| Crystal | Space group | Method | Result |
|---|---|---|---|
| KHoS2 | R-3m | r2SCAN+rVV10 shifted to the HSE06 gap | refractive index at long wavelengths 2.15; electronic permittivity 4.62; refractive index at 589 nm 2.24; birefringence at long wavelengths 0.098; birefringence at 589 nm 0.123; Abbe number 17 |
| V4O7F5 | P1 | r2SCAN+U shifted to the HSE06 gap | refractive index at long wavelengths 2.13; electronic permittivity 4.52; refractive index at 589 nm 2.26; birefringence at long wavelengths 0.168; birefringence at 589 nm 0.234; onset of direct absorption at 1 per μm 2.21 eV |
| Tl2AgPSe4 | I-4 | r2SCAN+rVV10 shifted to the HSE06 gap | refractive index at long wavelengths 2.86; electronic permittivity 8.18; refractive index at 589 nm 3.37; birefringence at long wavelengths 0.196; birefringence at 589 nm 0.200; onset of direct absorption at 1 per μm 1.79 eV |
| ordered AgTe0.5S0.5 | P2_1 | r2SCAN shifted to the HSE06 gap | refractive index at long wavelengths 3.14; electronic permittivity 9.89; refractive index at 589 nm 3.94; birefringence at long wavelengths 0.292; birefringence at 589 nm 0.816; onset of direct absorption at 1 per μm 1.63 eV |
| SrAg(SeO3)2 | C2/c | r2SCAN shifted to the HSE06 gap | refractive index at long wavelengths 1.96; electronic permittivity 3.82; refractive index at 589 nm 2.24; birefringence at long wavelengths 0.395; birefringence at 589 nm 0.988; onset of direct absorption at 1 per μm 2.28 eV |
| ordered AgI0.25Br0.75 | I-42m | r2SCAN+rVV10 shifted to the HSE06 gap | refractive index at long wavelengths 2.03; electronic permittivity 4.11; refractive index at 589 nm 2.15; birefringence at long wavelengths 0.004; birefringence at 589 nm 0.004; onset of direct absorption at 1 per μm 2.41 eV |
| MnGa2Cl8 | Pc | r2SCAN+U+rVV10 shifted to the HSE06 gap | refractive index at long wavelengths 1.75; electronic permittivity 3.07; refractive index at 589 nm 1.78; birefringence at long wavelengths 0.037; birefringence at 589 nm 0.040; Abbe number 41 |
| LiCuMnO4 | Imma | r2SCAN+U shifted to the HSE06 gap | refractive index at long wavelengths 2.47; electronic permittivity 6.12; refractive index at 589 nm 2.77; birefringence at long wavelengths 0.036; birefringence at 589 nm 0.037; onset of direct absorption at 1 per μm 2.34 eV |